We ran HSE06 on a S–Sn defect pair (S$_{\mathrm{O}}$–Sn$_{\mathrm{Hf}}$) in monoclinic hafnium oxide in P2$_{1}$/c (remark: S_O–Sn_Hf(+8) has rearranged away from the named sites; the host may rearrange around S_O–Sn_Hf(+8); S_O–Sn_Hf(+8) may not be converged; S_O(+8) may not be converged; a level of S_O–Sn_Hf may be missing) and found that its binding energy (positive if they attract) (Fermi level at the host's own trapped hole's level) is -0.01 eV.